Q: What does r2SCAN+rVV10 give for a surface Si atom (bonded to 3 Co and 2 Si, and to N of the adsorbate; 0.1 Å above the adsorbate-free surface's top heavy atom; one of 2 alike) beside intact adsorbed Zr(NEtMe)4 on clean CoSi2(111) with the surface stacking sequence Si/Co/Si (surface coverage 0.91 nm⁻²)?
A: The shortest bond length Si-Co is 2.27 Å, the longest bond length Si-Co is 2.28 Å, the shortest bond length Si-Si is 2.59 Å, the longest bond length Si-Si is 2.61 Å and the bond length Si-N (to the adsorbate) is 1.87 Å.